First-principles data

At the PBEsol at r2SCAN's lattice level, a pair made of a C antisite on the Si site and a C antisite on the Si site (C_Si–C_Si) in 4H-CSi (4H polytype, charge +1, C1 symmetry, local vibrational mode: the highest of 5) (remark: may lie within the host's longitudinal optical band) shows a harmonic vibrational frequency of 1006 1/cm.